First-principles data

Pd₅Ag₂Te [I4mm, #107], selenium-for-tellurium substitution, sublattice concentration 1/4 / r²SCAN / substitution energy 0.56 eV